DFT results

* CdMn2SnO6 (R3): BLYP formation energy -1.6 eV per atom
* wurtzite SiC: DFT (LDA) calculated band gap 2.2 eV; vs observed: band gap 3.3 eV (2H, 298 K, indirect, approximate)